Calculated properties

formula	symmetry	case	functional	result
YGe₀.₅Ga₀.₅	Cmcm, #63	random alloy	DFT (r2SCAN)	ΔH_mix -28.6 meV per atom; Ω (regular solution model) -0.229 eV per shared site; spin magnetisation per atom 0.08 Bohr magnetons per atom; volumetric mass density 5.72 g/cc; volume in excess of the Vegard's law prediction -0.3 %
Bi₂Te₂Se₀.₇₃₃S₀.₂₆₇	R3̄m, #166	random alloy	r2SCAN+rVV10	ΔH_mix 1.5 meV per atom; Ω (regular solution model) 0.039 eV per shared site; volumetric mass density 7.52 g/cc; volume in excess of the Vegard's law prediction -0.2 %